Calculated properties

| Crystal | Space group | Theory | Remark | Formation energy per atom [eV per atom] |
|---|---|---|---|---|
| Zn2Ga2Te5 | P-3m1 | PBE+D3 | doubtful: it includes the strain energy of another functional's geometry | -0.2 |